We ran r2SCAN meta-GGA on the dilute limit of Co doping in VTi₃N₄ [Pm-3m] (remark: it replaces V) and found that its solution energy E_sol at solute saturation is 0.70 eV, its misfit volume ΔV is -0.6 Å³ per solute atom and its solute magnetic moment is 2.0 μB. When a dilute Co solute in YFe2Al10 [Cmcm] is calculated with r2SCAN meta-GGA (remark: it replaces Fe), the solution energy E_sol at solute saturation is -0.13 eV and the misfit volume ΔV is -2.0 Å³ per solute atom. We ran r2SCAN meta-GGA on the dilute limit of Sn doping in tetragonal yttrium disilicide (remark: it replaces Si) and found that its solution energy E_sol at solute saturation is 1.07 eV, its misfit volume ΔV is 14.8 Å³ per solute atom and its strongest solute–vacancy binding energy among neighboring sites is 0.98 eV. When the dilute limit of Si doping in IrBa₂O₄ [I4/mmm] is calculated with r2SCAN meta-GGA (remark: it replaces Ir), the solution energy E_sol at solute saturation is 2.02 eV and the misfit volume ΔV is 8.0 Å³ per solute atom. When the dilute limit of Cu doping in V₃CaSb₄ [Fmmm] is calculated with r2SCAN meta-GGA (remark: it replaces V), the solution energy E_sol at solute saturation is 0.41 eV and the misfit volume ΔV is 1.2 Å³ per solute atom. We ran r2SCAN meta-GGA on a dilute Ir solute in LaRu2As2 [I4/mmm] (remark: it replaces Ru) and found that its solution energy E_sol at solute saturation is 0.42 eV and its misfit volume ΔV is 0.0 Å³ per solute atom. When a dilute F solute on N's site in rock-salt HfN [Fm-3m] is calculated with r2SCAN meta-GGA, the solution energy E_sol at solute saturation is 2.78 eV and the misfit volume ΔV is 4.5 Å³ per solute atom. When the dilute limit of In doping in Mo₄ZrSc [F-43m] is calculated with r2SCAN meta-GGA (remark: it replaces Mo), the solution energy E_sol at solute saturation is 1.89 eV and the misfit volume ΔV is 6.1 Å³ per solute atom. We ran r2SCAN meta-GGA on the dilute limit of Au doping in Mn₃B₄ [Immm] (remark: it replaces Mn) and found that its solution energy E_sol at solute saturation is 2.89 eV and its misfit volume ΔV is 7.3 Å³ per solute atom. When the dilute limit of Ni doping in WC-type tantalum nitride is calculated with r2SCAN meta-GGA (remark: it replaces Ta), the solution energy E_sol at solute saturation is 2.18 eV and the misfit volume ΔV is -2.8 Å³ per solute atom. When a dilute Si solute in TaRu7 [P-6m2] is calculated with r2SCAN meta-GGA (remark: it replaces Ru), the solution energy E_sol at solute saturation is 0.91 eV and the misfit volume ΔV is -1.0 Å³ per solute atom. We ran r2SCAN meta-GGA on a dilute Si solute in AlB2-type TaB2 [P6/mmm] (remark: it replaces B) and found that its solution energy E_sol at solute saturation is 3.25 eV, its misfit volume ΔV is 8.8 Å³ per solute atom and its strongest solute–vacancy binding energy among neighboring sites is 1.21 eV.